DFT results

We ran HSE03 on a (11-20)-cut slab of nickel trifluoride (NiF3) (about 10 Å thick, with chlorine in place of the outermost fluorine) (remark: doubtful: this k-mesh is coarse for a metal) and found that its ionization energy is 7.60 eV.
When Rh substituting for Co in B2 CoFe (Pm-3m) (1 in 16) is calculated with DFT (PBEsol), the density of states within about 0.4 eV of the Fermi energy is 0.912 states/eV per atom, the spin polarization near the Fermi level is -64.95 %, the total spin magnetic moment of the cell is 70.58 Bohr magnetons and the maximum spin magnetic moment on a single atom is 2.724 Bohr magnetons.
When the (100) surface of TaIr5 (Cmmm) (3.9 Å film) is calculated with BLYP, the calculated band gap is 0.00 eV.
When the (010) face of Ir2MnTe6 (C2/m) (7.9-Å-thick slab) is calculated with DFT (PBEsol), the density of states within about 0.2 eV of the Fermi energy is 0.566 states/eV per atom, the spin polarization near the Fermi level is -0.23 % and the maximum spin magnetic moment on a single atom is 3.236 Bohr magnetons.
When Ge substituting for As (next to 4 Al) in InAl3As2Sb2 (P3m1) (1 in 8) is calculated with r2SCAN meta-GGA, the energy of substitution is 1.25 eV.
When a neutral vacancy on the Sb sublattice (V_Sb) in GaAl2PSb2 (Cm) (calculated in a cell of 30 atoms) is calculated with r2SCAN meta-GGA, the average outward displacement of the defect's nearest neighbors is -0.243 Å and the maximum host-atom displacement is 0.658 Å.
When Cs2PdTeSe (Pmc21) is calculated with DFT (PBEsol), the volume is 33.9 Å³/atom.
When U2Co2Al (P4/mbm) is calculated with r2SCAN meta-GGA, the cell length a is 7.052 Å and the c lattice constant is 3.355 Å. When it is measured, a = 7.091, c = 3.461 Å (U3Si2 type).
When Li on the Ir site (Li_Ir) in IrAl3 (P63/mmc) (doped with 25% lithium) is calculated with MS2, the density of states within about 0.4 eV of the Fermi energy is 0.306 states/eV per atom.
When Ni on the Pt site (Ni_Pt) in Ca2PtAu (Amm2) (1-in-6 replacement) is calculated with DFT (PBEsol), the density of states within about 0.4 eV of the Fermi energy is 0.401 states/eV per atom.
We ran r2SCAN meta-GGA on the (100) face of PdGa3 (Cmcm) (5.1-Å-thick slab) (remark: doubtful) and found that its density of states within about 0.2 eV of the Fermi energy is 0.390 states/eV per atom.
When the (111) face of Ni6In2N (Fm-3m) (4.3-Å-thick slab) is calculated with PBEsol+DMFT, the max. long-lived d moment (PM state) is 0.209 Bohr magnetons, the maximum short-time (τ = 0) d-shell moment is 1.051 Bohr magnetons and the mass enhancement m*/m is 1.875.
When Te on the Cl site (Te_Cl) (2-fold site) in NbCl3I (C2/m) (1-in-18 replacement) is calculated with DFT-LDA (remark: doubtful: it includes the strain energy of another functional's geometry), the energy of substitution is 2.52 eV.
We ran HSE06 hybrid DFT on BaRu2O8 (C2/m) and found that its maximum spin magnetic moment on a single atom is 0.442 Bohr magnetons.
We ran r2SCAN meta-GGA on a (11-20)-cut slab of Rb3HCl2 (approx. thickness: 9 Å, orientation: {110} (parent cubic basis), substitution: K for outermost Rb) and found that its electron affinity χ is 0.62 eV.
We ran mBEEF on PdPtGe (P63mc) (remark: doubtful: it includes the strain energy of another functional's geometry) and found that its ΔE_f is -0.57 eV atom⁻¹.
When In2GaTe2Se (I4mm) is calculated with HSE06 hybrid DFT (remark: doubtful: it includes the strain energy of another functional's geometry), the ΔE_f is -0.33 eV atom⁻¹.
We ran HSE06 hybrid DFT on Mg2La2Sb2N (I4/mmm) (remark: doubtful: it includes the strain energy of another functional's geometry) and found that its ΔE_f is -1.13 eV atom⁻¹.
We ran TASK on the (110) surface of CdSn3Te4 (P4/mmm) (6.2 Å film) and found that its ionization energy is 3.94 eV.
We ran r²SCAN+SOC on neutral antisite Re on the Li sublattice (Re_Li) in LiNbO3-type LiReO3 (calculated in a cell of 40 atoms) and found that its density of states within about 0.4 eV of the Fermi energy is 0.431 states/eV per atom.
We ran r²SCAN+rVV10 on ScMoO2 (R-3m) and found that its ΔE_f is -2.35 eV atom⁻¹.
When Ta7Ir (Pm-3) is calculated with optB86b-vdW, the density of states within about 0.4 eV of the Fermi energy is 0.884 states/eV per atom.
We ran DFT (PBEsol) on Li2SiTeSe2 (Cmc21) and found that its volume is 24.6 Å³/atom.
When the (100) face of LaFeCN (P4/nmm) (7.2-Å-thick slab) is calculated with HSE06 hybrid DFT, the calculated band gap is 0.00 eV.
When As on the O site (As_O) in cubic double perovskite strontium aluminum niobate (1-in-24 replacement) is calculated with PBEsol+SOC, the calculated largest energy gap near the Fermi level is 1.511 eV and the calculated E_LUMO − E_HOMO is 0.000 eV.
When Ta2CrFeRu2 (C2/m) is calculated with DFT (PBEsol), the density of states within about 0.4 eV of the Fermi energy is 1.081 states/eV per atom, the spin polarization near the Fermi level is -7.22 % and the maximum spin magnetic moment on a single atom is 1.292 Bohr magnetons.
We ran evGW@r²SCAN on Sn2As2STe4 (C2/m) (remark: doubtful) and found that its calculated band gap is 0.27 eV.
When Sn on the Se site (Sn_Se) in zinc selenide (ZnSe) (1-in-16 replacement) is calculated with r²SCAN+D3(BJ), the total spin magnetic moment of the cell is 2 Bohr magnetons and the maximum spin magnetic moment on a single atom is 0.393 Bohr magnetons.
We ran r2SCAN meta-GGA on neutral antisite Cl on the Os sublattice (Cl_Os) in a sheet of OsO2Cl2 (calculated in a cell of 20 atoms) and found that its height difference Δz between the highest and lowest atoms is 4.649 Å, its average outward displacement of the defect's nearest neighbors is 0.068 Å and its maximum host-atom displacement is 0.086 Å.
When the (111) face of L12 Mn3Sb (Pm-3m) (6.5-Å-thick slab) is calculated with DFT (PBEsol), the calculated band gap is 0.00 eV.
We ran r2SCAN meta-GGA on the (10-10) face of CuIn6Sb2 (P-62m) (6.8-Å-thick slab) and found that its average nearest-neighbour interatomic distance is 2.901 Å, its slab thickness between the outermost nuclei is 4.803 Å and its shortest nearest-neighbor distance is 2.851 Å.
We ran r2SCAN meta-GGA on TaV3Ga2C2 (P3m1) and found that its volume is 12.4 Å³/atom.